First-principles data

According to DFT-HSE06, the (0 1 0) surface plane of LaCo2Ga5 (space group Immm, orthorhombic) (film thickness 13.7 Å) (remark: doubtful: it includes the strain energy of another functional's geometry) has an E_surf of 1.33 J/m^2.

At the OFR2 level, iron incorporated on the molybdenum sublattice in Ta2Mo (space group C2/m, monoclinic) (1 of 12 replaced) shows a mean density of states in a window of roughly ±0.4 eV centred on E_F of 0.817 states/eV per atom.

According to DFT-HSE06, vanadium incorporated on the strontium sublattice in Sr2CuO3 (space group Immm, orthorhombic) (1 of 10 replaced) (remark: doubtful: it includes the strain energy of another functional's geometry) has a substitution energy of -1.39 eV.

At the r2SCAN+SOC level, Sr substituting for Ca in CaMgNiGe2 (space group I-4m2) (1 in 5) shows a substitution energy of 0.12 eV.